First-principles data

At the rev-vdW-DF2 level, LaPdSiGe in Amm2 (remark: doubtful: it includes the strain energy of another functional's geometry) shows an energy of mixing from LaPdGe2 and LaPdSi2 in the Cmcm structure of 13.41 meV/atom.